DFT results

Q: What does r2SCAN give for the Au2NiMg4 (10-10) surface in R-3m (thickness t = 3.9 Å)?
A: The near-Fermi-level density of states (DOS, window half-width ≈ 0.2 eV) is 0.429 states/eV per atom.

Q: What does r2SCAN+D3(BJ) give for the (110) surface of tetragonal GeP in I4mm (12.5 Å film) (remark: doubtful)?
A: The work function is 4.50 eV.

Q: What does HSEsol give for a Sc_Ti center in Rh3Ti in Pm-3m (1 in every 8 substituted)?
A: The near-Fermi-level density of states (DOS, window half-width ≈ 0.4 eV) is 0.595 states/eV per atom.

Q: What does r2SCAN give for PbSn3La4O4 in I4mm?
A: The atomic volume is 23.7 A^3/atom.

Q: What does optB88-vdW give for a neutral W-on-Se antisite (next to 2 Ta and 1 W) in TaWSe4 in Pmma (24-atom cell)?
A: The near-Fermi-level density of states (DOS, window half-width ≈ 0.4 eV) is 0.335 states/eV per atom.

Task: estimate the WC result for a Ru_Rh center in RhInSr3O6 in R-3c (1 in every 4 substituted) (remark: doubtful: it includes the strain energy of another functional's geometry).
Answer: substitution energy 0.43 eV

Q: What does PET-OMat-S (machine-learned potential) give for a neutral V_Se center (site 1 of 4) in ordered Cd0.5Zn0.5S0.5Se0.5 in P3m1 (pure-element reservoirs, 48-atom supercell)?
A: The energy of formation is 1.99 eV.

Task: estimate the MS-PBEl result for Rh2MnTi3 in P4/mmm.
Answer: near-Fermi-level density of states (DOS, window half-width ≈ 0.4 eV) 0.708 states/eV per atom

Q: What does HSE06 give for the W4VTa (110) surface in P4/mmm (thickness t = 8.9 Å)?
A: The work function is 4.82 eV.

Q: What does r2SCAN give for a neutral V_Ge center (6-fold site) in ordered Zr0.5Ti0.5GeO4 in Cm (pure-element reservoirs, 36-atom supercell) (remark: doubtful: it includes the strain energy of another functional's geometry)?
A: The energy of formation is 11.55 eV.

Q: What does PBEsol give for a Fe_Pt center in InCuAuPt in I-4m2 (1 in every 8 substituted)?
A: The substitution energy is 1.42 eV.

Q: What does HSE06 give for Sn3Ca9O2 in P-3m1?
A: The theoretical max. energy gap near EF is 0.535 eV and the theoretical energy gap between occupied and unoccupied states is 0.535 eV.

Task: estimate the HSE06 result for the (11-20) surface of Hf4AuSnN2 in P-6m2 (8.1 Å film).
Answer: work function 3.61 eV

Q: What does HSE06 give for K2AgAuZrTe4 in C222?
A: The average bond length from Au to its 4 closest atoms is 2.786 Å.

Q: What does PET-OMat-S (machine-learned potential) give for the TaSiC2 (010) surface in Cm (thickness t = 4.9 Å)?
A: The surface energy σ is 1.76 J m-2.

Task: estimate the PBEsol result for Ga17CdAg18Ca9 in I4mm.
Answer: near-Fermi-level density of states (DOS, window half-width ≈ 0.4 eV) 0.481 states/eV per atom